r2SCAN run on ZrPt2Cu2 (C2/m) finished: formation enthalpy = -0.62 eV per atom